| Formula | Space group | Case | Functional | max. displacement of host atoms [Å] |
|---|---|---|---|---|
| MgHfO3 | R-3 | neutral Hf interstitial, 40-atom cell | r2SCAN meta-GGA | 0.568 |